| Crystal | Space group | Case | Functional | Calculated minimum direct energy gap [eV] | expt. |
|---|---|---|---|---|---|
| zinc-blende SiGe | F-43m | - | WC | 1.340 | - |
| cuprite-type Ag2O | - | - | hybrid DFT (HSE06) | 1.240 | band gap = 1.2 eV (approximate value) |
| GaInP2(11-20) surface | #156 | slab thickness = 4.0 Å | HSE06@PBE | 2.684 | bulk Ga0.5In0.5P (alloy, F-43m): band gap = 1.9 eV (298 K, direct, random alloy (disordered Ga/In)) |
| InCu2AlO4(11-20) surface | #164 | slab thickness = 6.2 Å | hybrid DFT (HSE06) | 1.692 | - |